First-principles data

bond-breaking step that turns adsorbed AlH2I into adsorbed AlH2 plus iodine adatom on Al/Rh-terminated RhAl(110) by harmonic transition-state theory on r²SCAN+rVV10//rev-vdW-DF2 (remark: the same calculation in rev-vdW-DF2 missed its lab check on barriers; a bond is so stretched that an adsorbate may be little more than its pieces; the barrier may be far too high, as the path may not begin at the reactant's lowest pose; the saddle is mainly another motion than the bond's breaking) -> log10 of the forward rate constant in s⁻¹ at 200 °C 3.7, log10 of the forward rate constant in s⁻¹ at 300 °C 5.1, log10 of the forward rate constant in s⁻¹ at 400 °C 6.1
the reaction AlClF* → AlF* + Cl* on Al/Co-terminated CoAl(110) by harmonic transition-state theory on optB88-vdW//rev-vdW-DF2 (remark: the same calculation in rev-vdW-DF2 missed its lab check on barriers) -> log10 of the forward rate constant in s⁻¹ at 200 °C 10.2, log10 of the forward rate constant in s⁻¹ at 300 °C 10.6, log10 of the forward rate constant in s⁻¹ at 400 °C 10.8, log10 of the reverse rate constant in s⁻¹ at 300 °C, per site at unit coverages 8.9